In the lab, Nb3Au (A15, Pm-3n) shows a band gap of 0 eV (a metal, no gap). DFT (PBEsol) predicts that Nb3Au [P4/mmm] has a calculated band gap of 0.00 eV.